tetragonal YTe2 (P4/nmm), after r2SCAN structural relaxation by r2SCAN + Boltzmann transport with a constant relaxation time (remark: this method missed its lab check on Hall coefficients for a constant mean free path; without dispersion, so weakly bound layers or chains may lie too far apart; may not be converged; so anisotropic that a polycrystal's value can lie far from the mean; numerically unsure, as it hardly conducts in one direction) → ordinary R_H (B ∥ a, B → 0, 295 K) -16.5 ×10⁻¹⁰ m³/C, ordinary part of the weak-field Hall coefficient at 295 K for H//c (R_H < 0 if electron-like) 0.945 ×10⁻¹⁰ m³/C, directional mean of the ordinary Hall coefficient for ω_cτ ≪ 1 at 295 K (R_H < 0 for electrons) -10.7 ×10⁻¹⁰ m³/C
CsCl-type LiPb, after r2SCAN structural relaxation by r2SCAN + Boltzmann transport with a constant relaxation time (remark: this method missed its lab check on Hall coefficients for a constant mean free path; the lattice has imaginary phonons at 295 K in one or more functionals) → low-field ordinary Hall constant at 295 K (positive if hole-like) -0.092 ×10⁻¹⁰ m³/C
rhombohedral HgIn (R-3m), after r2SCAN structural relaxation by r2SCAN+SOC + Boltzmann transport with a constant relaxation time (remark: the same calculation in r2SCAN missed its lab check on Hall coefficients for a constant mean free path) → ordinary R_H (B ∥ a, B → 0, 295 K) -0.464 ×10⁻¹⁰ m³/C, ordinary part of the weak-field Hall coefficient at 295 K for H//c (R_H < 0 if electron-like) -0.303 ×10⁻¹⁰ m³/C, directional mean of the ordinary Hall coefficient for ω_cτ ≪ 1 at 295 K (R_H < 0 for electrons) -0.410 ×10⁻¹⁰ m³/C
cubic LuAu2In (Fm-3m), after r2SCAN structural relaxation by HSE06 + Boltzmann transport with a constant mean free path (remark: the same calculation in r2SCAN missed its lab check; the mean Hall coefficient's sign depends on the scattering that is assumed) → low-field ordinary Hall constant at 295 K (positive if hole-like) 0.713 ×10⁻¹⁰ m³/C
1T-titanium(IV) telluride, after r2SCAN structural relaxation by r2SCAN+SOC + Boltzmann transport with a constant relaxation time (remark: the same calculation in r2SCAN missed its lab check on Hall coefficients for a constant mean free path; without dispersion, so weakly bound layers or chains may lie too far apart; the lattice has imaginary phonons at 295 K in one or more functionals; the mean Hall coefficient's sign depends on the scattering that is assumed; so anisotropic that a polycrystal's value can lie far from the mean) → ordinary R_H (B ∥ a, B → 0, 295 K) -14.5 ×10⁻¹⁰ m³/C, ordinary part of the weak-field Hall coefficient at 295 K for H//c (R_H < 0 if electron-like) 15.9 ×10⁻¹⁰ m³/C, directional mean of the ordinary Hall coefficient for ω_cτ ≪ 1 at 295 K (R_H < 0 for electrons) -4.41 ×10⁻¹⁰ m³/C
cubic LaPt4Ge12 (Im-3), after r2SCAN structural relaxation by LAK + Boltzmann transport with a constant relaxation time (remark: the same calculation in r2SCAN missed its lab check on Hall coefficients for a constant mean free path) → low-field ordinary Hall constant at 295 K (positive if hole-like) 1.57 ×10⁻¹⁰ m³/C
SrRu2As2 (I4/mmm), r2SCAN structure by LAK + Boltzmann transport with a constant mean free path (remark: the same calculation in r2SCAN missed its lab check; the mean Hall coefficient's sign depends on the scattering that is assumed) → ordinary R_H (B ∥ a, B → 0, 295 K) 4.79 ×10⁻¹⁰ m³/C, ordinary part of the weak-field Hall coefficient at 295 K for H//c (R_H < 0 if electron-like) -5.43 ×10⁻¹⁰ m³/C, directional mean of the ordinary Hall coefficient for ω_cτ ≪ 1 at 295 K (R_H < 0 for electrons) 1.38 ×10⁻¹⁰ m³/C
ZrOs (Pm-3m), r2SCAN structure by r2SCAN + Boltzmann transport with a constant relaxation time (remark: this method missed its lab check on Hall coefficients for a constant mean free path) → low-field ordinary Hall constant at 295 K (positive if hole-like) 5.19 ×10⁻¹⁰ m³/C
fluorite-type PtGa2, after r2SCAN structural relaxation by PBEsol + Boltzmann transport with a constant relaxation time (remark: the same calculation in r2SCAN missed its lab check on Hall coefficients for a constant mean free path) → low-field ordinary Hall constant at 295 K (positive if hole-like) 1.28 ×10⁻¹⁰ m³/C
orthorhombic Y3Os (Pnma), geometry optimized at the r²SCAN level, axis convention c < a < b by PBEsol + Boltzmann transport with a constant relaxation time (remark: the same calculation in r2SCAN missed its lab check on Hall coefficients for a constant mean free path) → ordinary R_H (B ∥ a, B → 0, 295 K) -5.43 ×10⁻¹⁰ m³/C, low-field Hall coefficient R_0 for H ∥ b at T = 295 K -9.35 ×10⁻¹⁰ m³/C, ordinary part of the weak-field Hall coefficient at 295 K for H//c (R_H < 0 if electron-like) -2.11 ×10⁻¹⁰ m³/C, directional mean of the ordinary Hall coefficient for ω_cτ ≪ 1 at 295 K (R_H < 0 for electrons) -5.63 ×10⁻¹⁰ m³/C
orthorhombic NaSi6 (Cmcm), relaxed using the r2SCAN functional, a the shortest axis and c the longest by PBEsol + Boltzmann transport with a constant mean free path (remark: the same calculation in r2SCAN missed its lab check; so anisotropic that a polycrystal's value can lie far from the mean) → ordinary R_H (B ∥ a, B → 0, 295 K) -13.2 ×10⁻¹⁰ m³/C, low-field Hall coefficient R_0 for H ∥ b at T = 295 K -5.23 ×10⁻¹⁰ m³/C, ordinary part of the weak-field Hall coefficient at 295 K for H//c (R_H < 0 if electron-like) 0.383 ×10⁻¹⁰ m³/C, directional mean of the ordinary Hall coefficient for ω_cτ ≪ 1 at 295 K (R_H < 0 for electrons) -6.03 ×10⁻¹⁰ m³/C
hexagonal CaCuBi (P63/mmc), after r2SCAN structural relaxation by LAK + Boltzmann transport with a constant mean free path (remark: the same calculation in r2SCAN missed its lab check; without dispersion, so weakly bound layers or chains may lie too far apart; its Fermi surface is small, so slight doping could change this greatly; it has a gap, or nearly one, in some functional, so may be no metal; the mean Hall coefficient's sign depends on the scattering that is assumed; so anisotropic that a polycrystal's value can lie far from the mean) → ordinary R_H (B ∥ a, B → 0, 295 K) -196 ×10⁻¹⁰ m³/C, ordinary part of the weak-field Hall coefficient at 295 K for H//c (R_H < 0 if electron-like) 414 ×10⁻¹⁰ m³/C, directional mean of the ordinary Hall coefficient for ω_cτ ≪ 1 at 295 K (R_H < 0 for electrons) 7.27 ×10⁻¹⁰ m³/C